ScCu3Ga2 in P6_3/mmc, (10-10) slab, film thickness 3.6 Å by GGA-PBEsol => electron work function 4.3 eV
W2As3 in C2/m, Li_W defect (6-fold site), 1 in every 12 substituted by r2SCAN+rVV10 (remark: doubtful: it includes the strain energy of another functional's geometry) => ΔE_sub 0.4 eV
SrNi3Si2 in P63/mmc by HSE12s => D(E) averaged from about 0.4 eV below to about 0.4 eV above E_F 0.333 states/eV per atom
Ca2MnI6, Mn_Ca^{0} defect in a sheet, 36-atom supercell by DFT-LDA => net spin magnetic moment per cell 25 μ_B, maximum atom-resolved spin moment 4.309 μ_B
Cu2GeS3 in Cm by r2SCAN meta-GGA => D(E) averaged from about 0.4 eV below to about 0.4 eV above E_F 0.108 states/eV per atom
Y2Zn2Al in P4/mbm, (100) slab, film thickness 10.4 Å by GGA-PBEsol => D(E) averaged from about 0.2 eV below to about 0.2 eV above E_F 0.935 states/eV per atom
RuCo4Cu3 in Pmmm by GGA-PBEsol => mean atomic volume 11 Å^3/atom
RaSr3S4 in Cmmm, neutral Ra vacancy, 32-atom cell, from the pure elements by r2SCAN meta-GGA => formation energy 7.5 eV
HfZr3VN5 in I4mm by HISS (remark: not the ground state) => maximum atom-resolved spin moment 2.223 μ_B
antiperovskite Mn4N in Pm-3m, Ag substituting for Mn (12-fold site), 1 in 32 by optPBE-vdW (remark: doubtful: it includes the strain energy of another functional's geometry) => ΔE_sub -0.4 eV
ordered Cd0.8Hg0.2Se in I-4m2, (100) slab, film thickness 8.6 Å by DFT-LDA => VBM depth below vacuum 5.8 eV
ordered TaW0.5Mo0.5Se4 in P-6m2, Cl_Se defect (site 2 of 4), 1 in every 32 substituted by HSE06+D3(BJ) (remark: doubtful: the cell isn't fully relaxed) => D(E) averaged from about 0.4 eV below to about 0.4 eV above E_F 0.282 states/eV per atom
In2HfO5 in Cmcm by GGA-PBEsol => aggregate shear-wave velocity V_S 2.683 km s⁻¹, Θ_D (elastic) 370.5 K
Ba2PtAuAl4, slab cut parallel to the (010) plane, ~8 Å thick, indexed on the ordered crystal's axes by r2SCAN meta-GGA => electron work function 3.7 eV
hexagonal close-packed Ti, As_Ti defect, 1 in every 36 substituted by r2SCAN meta-GGA => length of lattice vector a 2.927 angstrom, c-axis lattice parameter 4.624 angstrom, average distance from the dopant site to its 12 nearest neighbors 2.855 angstrom, relative change in mean atomic volume -0.882 %
HfNiAl5 in P4/mmm, V_Ni^{0} defect, 28-atom cell, μ_i = μ_i(pure element) by GGA-PBEsol => formation energy 2.2 eV
K2PdTe2 in Immm by GGA-PBEsol => mean atomic volume 32 Å^3/atom
AlGaTe5 in I-4 by r2SCAN meta-GGA => hole eff. mass (directional harmonic avg.) 0.455 m0, arithmetic mean of the Voigt and Reuss shear moduli 17.85 GPa, isotropic Young's modulus in the Voigt–Reuss–Hill (VRH) scheme 40.53 GPa, excess enthalpy over a mechanical mixture of I4/m Ga2Te5 and I4/m Al2Te5 1.296 meV atom⁻¹, Poisson's ratio (Hill) 0.135, longitudinal sound velocity v_l (polycrystalline) 2.829 km s⁻¹
NiAgBi2 in P-3m1, (11-20) slab, film thickness 12.9 Å by r2SCAN+rVV10 => surface energy per unit area 0.9 J m-2
Ir3RhCo4 in R3m, (11-20) slab, film thickness 5.3 Å by r2SCAN meta-GGA => D(E) averaged from about 0.2 eV below to about 0.2 eV above E_F 1.059 states/eV per atom, near-E_F spin polarization -22.08 %, maximum atom-resolved spin moment 2.126 μ_B
Ti4CoRu5Ir2Al4 in I4mm, long dopant–dopant distance by HSE06 hybrid DFT (remark: doubtful: it includes the strain energy of another functional's geometry) => pair binding energy (negative = bound) 0.184 eV
Ag6ZnSn2 in Immm by PET-OMat-S (machine-learned potential) => lowest Γ-point phonon frequency excluding acoustic modes (imaginary reported as negative) 28.90 cm^-1
Ta2WVS8 in P-6m2 by HSE06+D3(BJ) (remark: doubtful) => D(E) averaged from about 0.4 eV below to about 0.4 eV above E_F 0.154 states/eV per atom
AuAgCuIn3 in C2/m by BEEF-vdW => D(E) averaged from about 0.4 eV below to about 0.4 eV above E_F 0.337 states/eV per atom